Relaxed structures from a DFT study of interstitial H in amorphous In-Hf-Zn oxide (In:Hf:Zn = 3:1:2)

They can include metastable forms and reference structures, such as a clean host or a free molecule. Learned potentials proposed many of the starting structures, and made any amorphous part.

A periodic cell (HHf10In30O85Zn20, charge -1), relaxed in HSE06:
146
Lattice="12.2939 0 0 0 12.2939 0 0 0 12.2939" pbc="T T T"
In 11.715 1.58 0.067
O 9.92 2.901 0.149
In 6.987 11.176 0.067
O 7.969 5.042 0.244
Zn 2.233 8.308 0.232
O 4.884 4.337 0.305
In 5.147 2.155 0.369
O 1.909 4.612 0.707
O 11.43 6.66 0.731
O 3.166 1.432 0.854
O 7.151 9.247 0.9
O 3.727 9.382 0.898
Zn 11.686 10.75 0.999
In 3.525 11.545 0.991
O 5.561 12.234 1.155
In 8.15 3.288 1.447
In 5.373 8.07 1.474
O 11.164 0.303 1.714
Zn 2.079 2.816 1.731
O 3.782 6.552 1.838
Zn 9.269 0.182 1.924
O 0.076 2.664 1.855
O 1.274 7.894 1.949
O 5.965 3.118 2.311
O 9.598 4.685 2.29
O 9.453 7.84 2.449
In 4.954 4.938 2.496
In 1.914 5.811 2.497
O 6.599 6.526 2.544
Hf 11.496 7.654 2.523
O 11.603 9.686 2.628
O 8.058 1.589 2.683
Zn 11.374 4.143 2.84
O 8.154 11.169 2.828
Zn 6.587 0.168 2.861
Zn 8.521 6.175 2.95
Zn 8.219 9.264 2.862
O 2.908 11.047 2.903
O 2.973 4.002 3.074
H 6.227 2.733 3.153
In 2.724 8.85 3.194
Hf 11.933 1.242 3.399
O 12.277 5.773 3.399
O 4.788 8.614 3.489
O 1.759 1.403 3.705
O 10.125 0.673 4.175
O 2.261 7.011 4.308
O 11.434 2.939 4.397
O 0.172 11.848 4.36
O 5.709 11.922 4.418
O 5.056 5.377 4.547
In 8.832 2.207 4.646
O 7.676 3.882 4.634
In 6.229 7.125 4.581
O 11.68 7.938 4.607
O 7.159 9.029 4.623
Zn 5.406 10.083 4.607
Hf 2.218 11.907 4.574
O 1.556 9.759 4.726
Hf 11.686 9.993 4.687
Zn 8.728 11.61 4.726
In 3.137 2.746 4.833
O 8.392 6.668 5.077
O 9.74 10.061 5.194
Zn 3.564 6.229 5.514
Hf 0.534 6.462 5.487
O 3.585 0.714 5.673
In 5.812 3.663 5.683
O 7.971 0.669 5.923
O 2.018 5.097 6.059
In 8.619 8.57 6.121
O 3.836 9.778 6.127
In 8.878 5.054 6.269
In 5.657 0.357 6.383
O 1.575 2.482 6.435
O 5.105 7.177 6.413
In 11.668 2.902 6.451
O 9.544 3.062 6.52
O 11.432 5.345 6.487
O 1.629 11.577 6.615
O 12.079 9.903 6.731
Hf 1.932 9.555 6.795
O 1.315 7.612 6.962
O 6.901 4.877 7.098
O 6.309 10.89 7.209
O 6.011 2.207 7.291
O 11.178 1.034 7.457
In 5.125 8.99 7.531
In 2.51 0.827 7.62
In 9.089 1.14 7.652
O 9.853 7.952 7.655
Zn 12.056 11.654 7.708
Hf 2.059 4.043 7.791
O 4.11 4.3 7.794
O 7.292 8.639 7.836
In 5.415 5.899 8.167
Zn 11.403 8.864 8.225
O 4.428 0.463 8.362
O 12.267 3.487 8.371
O 9.197 5.392 8.458
Zn 7.758 4 8.71
In 11.305 5.429 8.695
O 8.901 11.657 8.753
O 2.772 2.517 8.921
Hf 4.832 2.579 8.918
O 4.035 7.381 8.855
O 2.032 9.596 8.85
Hf 7.239 10.545 8.971
O 1.114 0.241 9.14
O 8.402 2.302 9.189
O 1.544 5.339 9.203
In 8.545 7.418 9.208
In 1.959 7.443 9.304
Zn 12.098 1.774 9.39
O 12.044 7.387 9.38
O 11.627 10.475 9.415
O 5.279 9.748 9.516
O 6.016 4.056 9.714
O 6.664 6.664 9.722
Zn 4.614 11.701 9.984
O 8.363 9.464 10.307
Zn 5.195 8.052 10.361
Hf 1.203 10.877 10.413
O 6.534 11.777 10.462
O 10.697 0.935 10.558
In 10.012 11.126 10.565
O 4.502 1.76 10.743
O 11.353 4.936 10.747
Zn 2.576 1.449 11.108
In 8.751 1.699 11.089
O 0.907 2.483 11.122
O 9.474 7.113 11.127
In 1.028 4.658 11.172
O 3.04 11.613 11.164
O 2.223 6.756 11.308
In 11.489 7.935 11.341
In 6.357 5.293 11.377
O 0.9 9.152 11.43
O 5.249 7.045 11.94
O 0.4 11.833 12.009
Zn 8.7 8.618 12.139
O 10.454 9.661 12.121
O 7.137 2.271 12.211
O 8.834 12.088 12.198
In 9.998 5.236 12.278
Zn 3.567 5.771 12.278

A periodic cell (HHf10In30O85Zn20, charge -1), relaxed in r2SCAN:
146
Lattice="12.2939 0 0 0 12.2939 0 0 0 12.2939" pbc="T T T"
In 11.757 1.54 0.061
Zn 2.298 8.209 0.201
O 8.117 5.242 0.269
O 4.019 9.241 0.265
In 5.234 2.075 0.418
O 5.002 4.261 0.442
In 7.033 11.173 0.535
O 11.578 6.887 0.627
O 3.149 1.334 0.7
O 2.047 4.511 0.652
In 3.532 11.391 0.708
O 7.274 9.11 1.017
Zn 11.658 10.775 1.055
In 8.462 3.434 1.277
O 5.418 12.2 1.318
In 5.554 7.813 1.457
Zn 2.164 2.712 1.634
O 11.112 0.256 1.773
O 0.243 2.45 1.796
Zn 9.206 0.339 1.876
O 10.031 4.868 1.916
O 3.922 6.39 1.865
O 1.419 7.806 1.905
In 1.95 5.722 2.411
O 5.468 2.528 2.493
Hf 11.511 7.607 2.493
O 2.78 10.727 2.511
O 8.342 1.911 2.579
In 5.017 4.606 2.593
O 9.503 7.785 2.617
O 11.672 9.625 2.612
O 6.704 6.287 2.683
O 8.165 11.218 2.727
Zn 8.302 9.291 2.927
Zn 8.679 6.015 2.976
O 2.911 3.935 3.075
Zn 5.33 0.817 3.178
In 2.81 8.63 3.228
Hf 12.033 1.24 3.372
Zn 11.104 4.29 3.395
O 0.051 5.831 3.41
O 4.875 8.545 3.357
O 1.993 1.248 3.623
Hf 2.413 11.701 4.244
O 0.308 11.788 4.217
O 9.271 4.543 4.274
O 2.398 6.842 4.31
O 10.263 1.032 4.367
O 12.124 3.015 4.455
O 4.71 11.843 4.465
Zn 8.85 11.826 4.545
In 8.665 2.461 4.571
H 6.928 3.113 4.633
O 5.106 5.093 4.646
O 7.091 9.136 4.611
Zn 5.365 10.011 4.604
Hf 11.732 9.997 4.647
In 6.298 7.01 4.659
O 11.778 7.97 4.672
O 1.651 9.69 4.652
In 2.599 2.893 4.806
O 9.786 10.223 5.11
Hf 0.624 6.468 5.429
O 8.299 6.915 5.352
O 4.391 2.037 5.58
Zn 3.647 6.066 5.57
O 7.781 0.689 5.706
O 2.051 4.842 5.933
In 5.815 3.563 6.008
O 3.967 9.458 6.05
In 8.493 8.862 6.179
In 9.184 5.274 6.258
O 2.357 11.619 6.263
In 5.642 0.356 6.406
In 11.525 2.665 6.42
O 11.516 5.425 6.428
O 1.542 2.248 6.529
O 9.439 3.082 6.501
O 5.14 6.991 6.48
Hf 2.077 9.592 6.718
O 12.276 10.141 6.707
O 1.487 7.606 6.892
O 7.068 4.835 7.122
O 6.368 10.883 7.217
O 10.857 0.999 7.538
O 4.195 4.149 7.535
In 8.662 1.359 7.639
O 6.373 2.051 7.618
O 9.84 8.372 7.643
In 5.139 8.846 7.615
In 2.436 0.745 7.708
Hf 2.101 3.914 7.761
Zn 11.682 11.647 7.817
O 7.221 8.622 7.992
Zn 11.571 8.885 8.079
O 4.396 0.409 8.246
O 12.29 3.421 8.258
O 9.518 5.635 8.337
In 5.485 5.799 8.31
In 11.559 5.454 8.625
Zn 8.04 4.404 8.822
O 2.077 9.648 8.756
O 0.918 0.165 8.961
O 2.818 2.482 9.004
Hf 4.894 2.511 8.969
O 4.171 7.36 9.013
O 8.577 11.977 8.97
O 1.607 5.328 9.05
Hf 7.122 10.562 9.136
In 8.667 7.503 9.166
O 8.577 2.685 9.263
In 2.053 7.463 9.269
O 12.173 7.462 9.269
Zn 11.974 1.803 9.374
O 11.526 10.412 9.446
O 5.139 9.818 9.495
O 7.174 6.083 9.622
O 5.425 4.2 9.843
Zn 4.661 11.778 10.01
O 8.421 9.495 10.283
Hf 1.142 10.881 10.354
O 10.723 0.863 10.564
In 9.909 11.151 10.605
O 4.679 1.58 10.722
O 11.531 5.013 10.671
Zn 4.774 8.416 10.76
O 6.437 11.521 10.823
In 8.761 1.707 11.023
O 0.909 2.459 11.008
O 2.954 11.683 10.955
Zn 2.612 1.488 11.072
In 1.175 4.63 11.119
O 9.603 7.207 11.066
In 11.546 8.103 11.22
O 2.357 6.64 11.256
O 1.083 9.102 11.295
In 6.472 5.102 11.412
O 5.436 6.951 11.826
O 0.41 11.764 12.006
O 7.17 2.58 12.075
Zn 8.729 8.612 12.125
O 10.456 9.721 12.149
In 10.188 5.37 12.171
O 8.774 12.18 12.227
O 10.047 2.909 12.252
Zn 3.736 5.693 12.27

A periodic cell (HHf10In30O85Zn20, charge -1), relaxed in HSE06:
146
Lattice="12.2939 0 0 0 12.2939 0 0 0 12.2939" pbc="T T T"
In 11.753 1.528 0.064
O 8.122 5.168 0.187
Zn 2.288 8.213 0.198
O 4.008 9.247 0.27
In 5.23 2.087 0.406
O 5.03 4.272 0.429
In 7.016 11.179 0.472
O 11.564 6.899 0.628
O 3.159 1.335 0.713
O 2.042 4.528 0.652
In 3.527 11.391 0.718
O 7.261 9.136 1.002
Zn 11.64 10.783 1.049
In 8.468 3.409 1.252
O 5.419 12.176 1.295
In 5.542 7.829 1.473
Zn 2.159 2.715 1.638
O 11.098 0.258 1.777
O 0.244 2.431 1.794
Zn 9.182 0.334 1.876
O 9.995 4.87 1.906
O 3.934 6.374 1.876
O 1.431 7.798 1.913
In 1.961 5.726 2.424
O 5.451 2.525 2.48
Hf 11.517 7.616 2.497
O 2.781 10.74 2.519
O 8.379 1.936 2.599
In 5.018 4.596 2.587
O 9.512 7.794 2.635
O 11.681 9.627 2.615
O 6.708 6.307 2.684
O 8.169 11.228 2.764
Zn 8.292 9.304 2.922
Zn 8.685 6.024 3
Zn 5.353 0.79 3.139
O 2.908 3.939 3.083
In 2.799 8.641 3.234
O 4.854 8.563 3.348
Hf 12.027 1.236 3.374
Zn 11.093 4.306 3.39
O 0.056 5.832 3.406
O 1.985 1.253 3.646
O 0.315 11.785 4.215
O 9.283 4.542 4.292
O 2.402 6.85 4.31
Hf 2.416 11.707 4.254
O 10.269 1.021 4.384
O 12.092 3.006 4.458
O 4.721 11.853 4.47
In 8.682 2.461 4.585
H 6.932 3.097 4.629
O 5.125 5.086 4.634
O 7.088 9.107 4.621
Zn 5.364 10.004 4.625
Zn 8.863 11.825 4.568
In 6.316 6.997 4.662
O 11.797 7.973 4.662
O 1.663 9.698 4.663
Hf 11.742 9.998 4.651
In 2.615 2.891 4.808
O 9.798 10.209 5.13
Hf 0.633 6.47 5.432
O 8.306 6.892 5.358
O 4.39 2.055 5.592
Zn 3.66 6.058 5.552
O 7.797 0.7 5.733
O 2.055 4.845 5.929
In 5.826 3.56 6.003
O 3.969 9.457 6.08
In 8.519 8.831 6.162
In 9.197 5.264 6.27
O 2.357 11.62 6.274
In 5.643 0.377 6.409
In 11.525 2.653 6.42
O 1.548 2.257 6.524
O 9.45 3.081 6.509
O 11.522 5.461 6.452
O 5.155 6.988 6.467
Hf 2.077 9.595 6.733
O 12.281 10.135 6.71
O 1.493 7.607 6.894
O 7.064 4.83 7.113
O 6.342 10.911 7.217
O 10.87 1.001 7.535
O 4.188 4.165 7.545
In 8.679 1.355 7.643
O 6.353 2.062 7.608
O 9.844 8.345 7.643
In 5.151 8.829 7.616
In 2.433 0.757 7.703
Hf 2.088 3.92 7.758
Zn 11.692 11.647 7.824
O 7.238 8.648 7.957
Zn 11.57 8.878 8.09
O 4.383 0.429 8.246
O 12.281 3.428 8.247
O 9.509 5.618 8.346
In 5.484 5.793 8.29
In 11.546 5.453 8.641
Zn 8.02 4.391 8.817
O 2.062 9.624 8.773
O 8.601 11.955 8.94
O 0.934 0.162 8.962
O 2.81 2.495 8.989
Hf 4.883 2.52 8.961
O 4.17 7.347 8.996
O 1.597 5.316 9.071
Hf 7.122 10.569 9.102
In 8.662 7.508 9.157
O 8.543 2.66 9.268
In 2.055 7.441 9.259
O 12.177 7.453 9.285
Zn 11.985 1.802 9.381
O 11.526 10.416 9.444
O 5.15 9.803 9.482
O 7.154 6.123 9.596
O 5.489 4.191 9.825
Zn 4.642 11.774 9.993
O 8.412 9.5 10.267
Hf 1.133 10.878 10.364
O 10.719 0.854 10.561
In 9.904 11.148 10.587
O 4.649 1.606 10.722
O 11.525 5.016 10.688
Zn 4.758 8.423 10.76
O 6.431 11.541 10.776
In 8.772 1.697 11.025
O 0.907 2.464 11.019
O 2.952 11.669 10.973
Zn 2.609 1.483 11.089
In 1.161 4.629 11.129
O 9.597 7.216 11.057
O 2.367 6.65 11.248
In 11.539 8.103 11.222
O 1.052 9.12 11.329
In 6.451 5.17 11.39
O 5.434 6.979 11.846
O 0.407 11.781 12.003
O 7.189 2.461 12.13
Zn 8.724 8.639 12.105
O 10.456 9.727 12.128
In 10.18 5.391 12.174
O 8.771 12.151 12.215
O 10.056 2.881 12.253
Zn 3.728 5.693 12.289

A periodic cell (HHf10In30O85Zn20, charge -1), relaxed in r2SCAN:
146
Lattice="12.2939 0 0 0 12.2939 0 0 0 12.2939" pbc="T T T"
In 11.629 1.612 0.04
In 9.976 5.215 0.012
Zn 3.552 5.771 0.002
O 9.861 2.913 0.112
Zn 2.2 8.293 0.243
O 4.869 4.35 0.286
O 7.919 5.056 0.267
In 5.091 2.174 0.445
In 7.09 11.262 0.423
O 11.463 6.632 0.735
O 1.919 4.578 0.756
O 3.05 1.38 0.882
O 7.133 9.163 0.876
O 3.667 9.358 0.967
Zn 11.633 10.728 0.979
In 3.546 11.534 1.031
O 5.511 0.039 1.268
In 5.38 8.006 1.449
In 8.053 3.304 1.459
O 11.222 0.288 1.7
Zn 2.04 2.785 1.78
O 0.044 2.664 1.873
O 3.833 6.484 1.876
Zn 9.325 0.21 1.994
O 1.287 7.872 1.967
O 9.617 4.695 2.247
O 5.834 2.854 2.374
In 5.012 4.795 2.485
In 1.946 5.794 2.533
O 6.615 6.459 2.536
Hf 11.504 7.63 2.525
O 9.478 7.782 2.463
O 11.588 9.674 2.606
O 8.115 11.122 2.557
O 8.181 1.65 2.696
Zn 11.368 4.138 2.817
Zn 8.292 9.239 2.77
Zn 6.301 0.97 2.934
Zn 8.53 6.13 3.001
O 3.096 11.06 3.021
O 2.973 3.953 3.127
In 2.74 8.856 3.206
Hf 11.915 1.205 3.398
O 12.286 5.75 3.426
O 4.824 8.629 3.464
O 1.754 1.393 3.747
O 10.101 0.549 4.12
Zn 5.552 10.224 4.197
O 2.273 7.02 4.329
O 11.308 2.902 4.387
O 0.188 11.829 4.352
O 6.077 12.002 4.363
O 5.068 5.353 4.534
In 6.23 7.152 4.543
O 7.185 9.076 4.525
In 8.969 2.235 4.648
O 7.852 3.976 4.6
O 11.66 7.949 4.619
Zn 8.422 11.618 4.57
Hf 2.226 11.884 4.611
O 1.524 9.759 4.706
Hf 11.605 10.02 4.668
In 3.165 2.727 4.856
O 8.379 6.711 5.081
O 9.652 10.169 5.127
In 5.947 3.656 5.53
Zn 3.575 6.206 5.502
Hf 0.518 6.473 5.481
O 3.682 0.697 5.666
O 7.988 0.739 5.941
O 2.017 5.079 6.045
In 8.603 8.636 6.093
O 3.782 9.841 6.111
In 8.944 5.089 6.267
In 5.712 0.324 6.367
O 1.633 2.466 6.444
In 11.703 2.925 6.434
O 5.098 7.191 6.37
O 11.412 5.328 6.464
O 9.576 3.055 6.59
O 1.634 11.585 6.633
O 12.044 9.907 6.697
Hf 1.909 9.536 6.771
O 1.289 7.596 6.971
O 6.928 4.833 7.079
O 6.374 10.926 7.257
O 11.27 1.018 7.398
O 6.113 2.171 7.442
In 5.154 9.055 7.427
In 9.213 1.075 7.637
O 9.864 7.916 7.582
In 2.537 0.813 7.655
Zn 12.088 11.633 7.7
Hf 2.069 4.062 7.8
O 4.111 4.263 7.824
O 7.278 8.641 7.807
H 6.959 2.087 7.965
In 5.422 5.898 8.107
Zn 11.368 8.869 8.204
O 4.462 0.497 8.43
O 12.288 3.484 8.358
O 9.223 5.389 8.481
In 11.344 5.433 8.709
Zn 7.804 4.083 8.765
O 4.011 7.349 8.82
O 2.007 9.597 8.836
O 8.867 11.683 8.828
O 2.716 2.528 8.974
Hf 4.75 2.583 9.043
O 8.182 2.223 9.063
Hf 7.221 10.539 9.086
O 1.131 0.245 9.16
O 1.503 5.353 9.196
In 8.554 7.42 9.17
In 1.95 7.45 9.307
Zn 12.148 1.798 9.391
O 12.023 7.408 9.372
O 11.621 10.475 9.372
O 5.221 9.756 9.453
O 6.033 4.023 9.721
O 6.658 6.657 9.685
Zn 4.637 11.675 10.071
O 8.416 9.381 10.224
Zn 5.163 8.061 10.297
O 10.649 1.037 10.441
Hf 1.202 10.853 10.396
In 10.068 11.171 10.593
O 6.518 11.622 10.688
O 4.425 1.777 10.824
O 11.343 4.921 10.755
In 8.679 1.703 11.029
O 0.874 2.49 11.136
O 9.451 7.066 11.133
Zn 2.498 1.406 11.187
In 1.018 4.679 11.22
O 3.012 11.593 11.195
O 2.178 6.728 11.33
In 11.456 7.916 11.346
In 6.335 5.314 11.356
O 0.882 9.141 11.434
O 5.179 7.058 11.88
O 0.22 11.81 11.887
Zn 8.639 8.594 12.075
O 10.404 9.635 12.117
O 7.093 2.26 12.183
O 8.914 12.145 12.183

A periodic cell (HHf10In30O85Zn20, charge -1), relaxed in HSE06:
146
Lattice="12.2939 0 0 0 12.2939 0 0 0 12.2939" pbc="T T T"
In 9.975 5.233 0.004
Zn 3.557 5.789 0.004
In 11.631 1.599 0.061
O 9.867 2.902 0.1
O 7.932 5.021 0.215
O 4.879 4.365 0.282
Zn 2.211 8.319 0.253
In 7.014 11.257 0.319
In 5.101 2.191 0.435
O 1.917 4.602 0.75
O 11.461 6.65 0.721
O 3.076 1.391 0.897
O 7.14 9.212 0.877
O 3.713 9.376 0.929
Zn 11.652 10.733 0.984
In 3.538 11.541 1.028
O 5.51 0.027 1.243
In 8.07 3.29 1.428
In 5.387 8.023 1.435
O 11.166 0.292 1.719
Zn 2.045 2.798 1.775
Zn 9.266 0.181 1.922
O 0.05 2.651 1.874
O 3.857 6.487 1.876
O 1.326 7.871 1.988
O 9.618 4.696 2.224
O 5.877 2.881 2.337
In 5.031 4.801 2.47
In 1.98 5.799 2.54
O 6.63 6.482 2.521
Hf 11.541 7.619 2.523
O 9.509 7.781 2.475
O 11.612 9.657 2.608
O 8.214 1.656 2.687
O 8.123 11.134 2.688
Zn 11.373 4.141 2.826
Zn 8.352 9.255 2.783
Zn 6.331 0.976 2.911
Zn 8.542 6.142 2.982
O 2.994 11.044 2.973
O 2.987 3.955 3.125
In 2.764 8.862 3.233
Hf 11.92 1.208 3.404
O 0.028 5.745 3.415
O 4.857 8.676 3.442
O 1.752 1.393 3.769
Zn 5.712 10.259 4.097
O 10.149 0.598 4.205
O 2.306 7.022 4.332
O 0.2 11.806 4.314
O 5.873 12.083 4.324
O 11.339 2.918 4.391
O 5.095 5.368 4.505
In 6.239 7.16 4.521
O 7.221 9.048 4.534
In 8.957 2.241 4.641
O 7.82 3.949 4.615
O 11.696 7.926 4.614
Zn 8.608 11.631 4.603
Hf 2.224 11.876 4.615
O 1.544 9.746 4.744
Hf 11.661 9.987 4.673
In 3.138 2.731 4.862
O 8.382 6.689 5.095
O 9.709 10.11 5.15
In 5.909 3.649 5.511
Zn 3.606 6.202 5.499
Hf 0.557 6.463 5.492
O 3.631 0.721 5.704
O 7.981 0.718 5.911
O 2.061 5.085 6.054
In 8.634 8.601 6.095
O 3.749 9.83 6.185
In 5.667 0.324 6.341
In 8.878 5.059 6.271
O 1.603 2.489 6.442
In 11.687 2.929 6.444
O 5.136 7.181 6.363
O 11.48 5.326 6.498
O 9.569 3.063 6.569
O 1.609 11.591 6.636
O 12.043 9.903 6.721
Hf 1.897 9.543 6.826
O 1.301 7.592 6.988
O 6.891 4.795 7.076
O 6.342 10.941 7.234
O 11.238 1.025 7.414
In 5.171 9.04 7.396
O 6.107 2.125 7.461
In 9.189 1.072 7.611
O 9.859 7.921 7.618
In 2.499 0.82 7.655
Zn 12.067 11.638 7.718
Hf 2.044 4.059 7.809
O 4.091 4.257 7.85
O 7.294 8.665 7.788
H 6.949 2.051 7.975
In 5.409 5.876 8.101
Zn 11.38 8.858 8.225
O 4.411 0.501 8.442
O 12.264 3.48 8.372
O 9.209 5.386 8.46
In 11.325 5.432 8.713
Zn 7.788 4.069 8.767
O 4.004 7.315 8.806
O 8.854 11.681 8.803
O 1.98 9.576 8.891
O 2.691 2.521 8.957
Hf 4.726 2.576 9.04
Hf 7.205 10.539 9.038
O 8.216 2.22 9.062
O 1.105 0.235 9.164
O 1.503 5.334 9.231
In 8.544 7.426 9.175
In 1.954 7.422 9.307
Zn 12.129 1.794 9.413
O 12.028 7.397 9.397
O 5.223 9.724 9.416
O 11.602 10.474 9.406
O 6.029 4.016 9.722
O 6.66 6.641 9.657
Zn 4.583 11.613 10.015
O 8.393 9.401 10.219
Zn 5.154 8.031 10.269
Hf 1.172 10.864 10.428
O 10.643 0.993 10.483
In 10.015 11.155 10.574
O 6.472 11.623 10.621
O 4.389 1.846 10.836
O 11.333 4.927 10.759
In 8.694 1.707 11.024
O 9.45 7.09 11.127
Zn 2.489 1.411 11.213
O 0.858 2.496 11.156
In 1 4.677 11.23
O 3.005 11.597 11.196
In 6.332 5.313 11.344
O 2.196 6.762 11.33
In 11.451 7.94 11.35
O 0.845 9.183 11.512
O 5.217 7.063 11.877
O 0.283 11.857 11.95
Zn 8.641 8.623 12.068
O 10.398 9.663 12.111
O 7.103 2.223 12.179
O 8.848 12.117 12.17

A periodic cell (Hf10In30O85Zn20), relaxed in r2SCAN:
145
Lattice="12.2939 0 0 0 12.2939 0 0 0 12.2939" pbc="T T T"
In 11.659 1.618 0.025
In 9.997 5.23 0.03
Zn 3.605 5.75 0.019
O 9.876 2.918 0.099
Zn 2.223 8.273 0.236
O 4.908 4.32 0.283
O 7.933 5.095 0.312
In 5.116 2.147 0.378
In 7.086 11.209 0.408
O 11.477 6.669 0.748
O 3.085 1.391 0.803
O 1.948 4.556 0.772
O 7.158 9.119 0.892
O 3.681 9.332 0.98
Zn 11.651 10.733 0.98
In 3.547 11.522 0.982
O 5.516 0.016 1.214
In 8.094 3.309 1.46
In 5.395 7.969 1.488
O 11.187 0.28 1.663
Zn 2.033 2.751 1.703
O 0.027 2.662 1.857
O 3.877 6.409 1.916
Zn 9.284 0.198 1.957
O 1.307 7.866 1.965
O 9.656 4.703 2.241
O 5.77 2.77 2.409
In 5.022 4.709 2.518
In 1.948 5.803 2.509
Hf 11.486 7.633 2.531
O 9.466 7.763 2.523
O 6.593 6.378 2.645
O 11.592 9.672 2.615
O 8.092 11.117 2.58
O 8.175 1.655 2.699
Zn 11.388 4.13 2.825
Zn 8.268 9.228 2.802
Zn 6.288 0.899 2.909
O 3.07 11.084 2.974
O 2.94 3.919 3.129
Zn 8.543 6.078 3.082
In 2.753 8.86 3.186
Hf 11.851 1.181 3.365
O 0.005 5.748 3.425
O 4.819 8.582 3.485
O 1.655 1.394 3.635
O 10.078 0.527 4.119
O 2.313 6.972 4.334
O 11.302 2.888 4.409
Zn 5.468 10.173 4.374
O 0.186 11.837 4.354
O 5.982 11.983 4.369
O 7.985 4.062 4.514
In 9.006 2.258 4.63
O 5.027 5.072 4.648
In 6.213 7.126 4.582
O 11.693 7.945 4.64
O 7.156 9.067 4.556
Zn 8.425 11.622 4.569
Hf 2.224 11.934 4.553
O 1.552 9.77 4.678
Hf 11.617 10.021 4.673
In 2.662 2.842 4.829
O 8.39 6.73 5.114
O 9.668 10.173 5.143
Hf 0.548 6.474 5.45
O 3.606 0.997 5.517
Zn 3.579 6.13 5.541
In 6.305 3.836 5.68
O 7.961 0.79 5.892
O 2.005 4.895 5.919
O 3.875 9.844 6.045
In 8.579 8.671 6.109
In 5.727 0.371 6.342
In 9.155 5.246 6.359
O 5.087 7.143 6.363
O 1.48 2.413 6.513
In 11.622 2.898 6.496
O 11.428 5.347 6.478
O 9.509 3.113 6.617
O 1.747 11.592 6.571
Hf 1.97 9.528 6.723
O 12.117 9.924 6.7
O 1.407 7.553 6.92
O 5.784 2.37 6.985
O 7.104 5.027 7.178
O 6.415 10.937 7.222
O 11.171 1.013 7.436
In 5.158 9.05 7.462
In 2.598 0.818 7.623
O 9.87 7.913 7.565
In 9.079 1.115 7.657
Zn 12.091 11.66 7.687
Hf 2.063 4.064 7.812
O 4.094 4.382 7.753
O 7.272 8.626 7.824
In 5.461 5.94 8.186
Zn 11.371 8.892 8.189
O 4.567 0.515 8.314
O 12.284 3.493 8.398
O 9.315 5.391 8.573
Zn 7.889 4.034 8.747
In 11.415 5.451 8.775
O 4.056 7.416 8.842
O 2.049 9.62 8.772
O 8.884 11.678 8.808
O 2.819 2.548 8.89
Hf 4.872 2.637 8.859
O 1.159 0.255 9.1
O 8.096 2.2 9.136
Hf 7.233 10.543 9.067
O 1.522 5.384 9.172
In 8.587 7.423 9.19
O 12.06 7.438 9.345
In 1.986 7.499 9.339
Zn 12.136 1.774 9.384
O 11.646 10.489 9.365
O 5.249 9.794 9.469
O 6.025 4.116 9.644
O 6.693 6.715 9.755
Zn 4.718 11.824 10.07
O 8.454 9.4 10.225
Zn 5.208 8.115 10.354
Hf 1.236 10.866 10.37
O 10.678 1.004 10.476
In 10.061 11.148 10.575
O 4.524 1.746 10.683
O 6.577 11.642 10.677
O 11.412 4.968 10.817
Zn 2.579 1.432 11.102
In 8.687 1.675 11.051
O 0.926 2.485 11.106
O 9.493 7.075 11.14
O 3.057 11.607 11.139
In 1.081 4.671 11.223
O 2.224 6.683 11.337
In 11.498 7.916 11.335
O 0.977 9.088 11.323
In 6.37 5.308 11.365
O 5.193 7.054 11.91
O 0.315 11.781 11.914
Zn 8.674 8.59 12.081
O 10.454 9.631 12.112
O 7.112 2.315 12.186
O 8.907 12.117 12.192
